Simulation summary

| Formula | Case | Method | Remark | log10(θ) at adsorption-desorption equilibrium for the intact molecule, 250 °C, reactions ignored |
|---|---|---|---|---|
| a-SiO2 slab with 4.1 surface OH per nm² | (1-ethyl-1,4-cyclohexadiene)(ethylbenzene)ruthenium adsorbed on a full inhibitor layer of butylphosphonic acid (bound by BuPO3H2 + OH* → PC4H10O3* + H2O; 3.4 per nm²), less one molecule per cell,, 1.45 nm² supercell, gas pressure 10 Pa | transition-state theory on optB88-vdW//r2SCAN+rVV10 | not checked against measurements; one patch of a glass that a learned potential made; the slab has a lower form; with estimated vibrations | -2.2 |